| Crystal | Symmetry | Case | Theory | Energy relative to the unstrained cell [meV/atom] | Mean in-plane stress, positive in tension [GPa] |
|---|---|---|---|---|---|
| 3C-SiC | F-43m | (110) in-plane biaxial strain of +1% | MEAM (force field) | 2.890 | 4.439 |